formula, symmetry, system, theory, electron affinity [eV]
CsKS, "P4/nmm, #129", "(100) slab, t_film = 15.1 Å", DFT (LDA), 1.5